Computed values

PET-MAD-S 1.6 (machine-learned potential) predicts that SrAu2SnSe3S (P1) has a bulk modulus B0 of 25 GPa.

MACE-MPA-0 (machine-learned potential) predicts that Mg5VO6 (C2/m) has a bulk modulus B0 of 146 GPa.